Task: estimate the RPBE result for CeO<sub>8</sub>Zr<sub>3</sub> [Pm-3m, cubic] (remark: doubtful: it includes the strain energy of another functional's geometry).
Answer: energy of mixing ΔE<sub>mix</sub> (reference states: CeO<sub>2</sub> and ZrO<sub>2</sub>, both in space group Fm-3m) 33.34 meV per atom